CoNi₆Al in No. 123 by revTPSS => magnetization M 0.59 μB/atom
MnI2, sheet, -1% uniaxial strain along a shortest lattice vector by PBEsol => magnetization M 0.00 μB/atom
TiWCo₃Ni₃ in No. 25 by PBE => magnetization M 0.07 μB/atom
Rb₄MnO₄ in No. 2 by PBE+U => magnetization M 0.33 μB/atom
Cd₃CoSe₂S₂ in No. 38, ↑↓↑↓ spin stacking of (100) planes by PBE => magnetization M 0.00 μB/atom
YBiCr₂O₆ in No. 146, +3.6% biaxial strain parallel to (0001), zero out-of-plane strain by WC => magnetization M 0.60 μB/atom
Fe₄PtNi₃ in No. 123 by r2SCAN => magnetization M 1.72 μB/atom
Ti₃Zn₅ in No. 123 by PBEsol (remark: doubtful) => magnetization M 0.07 μB/atom